freestanding (001)-oriented ZrO2 thin film 2 cation layers thick, cut from the ferroelectric orthorhombic Pca2_1 phase, spontaneous polarization along c, positive termination takes up 1 OH⁻ and negative termination 1 H⁺, both per 27 Å²
functional: one-shot HSE06 on r2SCAN+rVV10 orbitals and geometries
remark: not checked against measurements; it may have no barrier to the lower form; only metastable
E_surf (mean of both faces, relative to the crystal and free H2O at 0 K): 1.05 J/m^2
energy above the monoclinic bulk (space group P21/c), with H2O referenced to the free molecule at 0 K: 935.1 meV per cation

freestanding (112)-oriented tetragonal Hf0.5Zr0.5O2 (P42/nmc) thin film with a thickness of 3 cation layers, Miller indices refer to a 3.6 × 3.6 × 5.2 Å cell, alternating Hf and Zr planes, clean surfaces, symmetry-constrained
functional: HSE06 on r2SCAN+rVV10 geometries
remark: not checked against measurements; keeps its phase only while its symmetry is held
E_surf (mean of both faces): 1.75 J/m^2
energy with respect to the bulk monoclinic (P21/c) phase: 1460.7 meV per cation
absolute difference in E_vac between the top and bottom surfaces: 0.00 eV